Simulation summary

Task: estimate the optB86b-vdW result for monoclinic Ge3SnSi2N8 in Pm, monoclinic (remark: doubtful: it includes the strain energy of another functional's geometry).
Answer: formation energy referenced to the P-6 phases of Ge3Si3N8 and Ge3Sn3N8 58.79 meV per atom

Q: What does DFT (LDA) give for monoclinic Ge3Sn2SiN8 in Pm, monoclinic (remark: doubtful: the cell and its end members may not have kept one structure)?
A: The formation energy referenced to the P-6 phases of Ge3Si3N8 and Ge3Sn3N8 is 48.39 meV per atom.